DFT results

compound, system, functional, remark, IR band intensity per simulation cell (electric field along the surface normal) [km/mol]
Si(110) covered with hydrogen except at the reacting site, "band of the Si-Si stretch of SiH3 bonded to Si (mixed with the Ge-Si stretch of SiH2 bonded to Ge and Si; one mode per cell) at the reacting site after the step Si2H6(g) → Si2H5* + H* (at two bonded surface atoms (bare Ge and bare Ge)), computational cell 1.3 nm² in area", r²SCAN+rVV10, "not checked against measurements; this method's intensities are noisy on Si and Ge, and weak ones by twofold or more; the product may have lower forms", 0.8
low-cristobalite SiO2(101) (single-silanol coverage: 4.9 nm⁻²), "band of the O-C stretch of CH3 bonded to O (the 2nd highest in wavenumber of 3 such; one mode per cell) at the reacting site after the step O-H* + Hf(OMe)4 → O-Hf(OMe)3* + MeOH, computational cell 1.6 nm² in area", r²SCAN+rVV10, not checked against measurements; the product may have lower forms, 59